Task: estimate the DFT-PBEsol result for interstitial fluorine in an amorphous HfO₂–amorphous SiO₂ dielectric stack between TiN(001) electrodes, O-rich by 1.7 atoms per nm² (2.0 Å from the electrode's outer plane at interface 2 (with the amorphous SiO2), 8.6×10¹³ per cm²) (remark: one site in one model).
Answer: defect-induced gain in Bader electrons of the electrode -0.50 and Bader partial charge of F -0.63 e

Task: estimate the hybrid DFT (HSE06) result for substitutional La at the Ta site in an amorphous Ta₂O₅ stack between TiN(001) electrodes with 5.2 extra O/nm² (2.9 Å from the electrode's outer plane at interface 1, at a site bonded to 1 N + 6 O, 8.6×10¹³ per cm²) (remark: one site in one model).
Answer: defect-induced gain in Bader electrons of the electrode -0.54 and Bader partial charge of La 2.24 e

Task: estimate the DFT-PBEsol result for Cl on O's site in a stack of amorphous ZrO2 between TiN(001) electrodes with 5.2 more O per nm² (2.1 Å from the electrode's outer plane at interface 1, at a site bonded to 1 Ti + 2 Zr, 8.6×10¹³ per cm²) (remark: one site in one model).
Answer: defect-induced gain in Bader electrons of the electrode 0.26 and Bader partial charge of Cl -0.64 e

Q: What does LAK give for substitutional Nb at the Hf site in an amorphous HfO₂ stack between TiN(001) electrodes with 5.2 extra O/nm² (2.6 Å from the electrode's outer plane at interface 1, at a site bonded to 1 N + 7 O, 8.6×10¹³ per cm²) (remark: one site in one model)?
A: The defect-induced gain in Bader electrons of the electrode is 0.34 and the Bader partial charge of Nb is 2.87 e.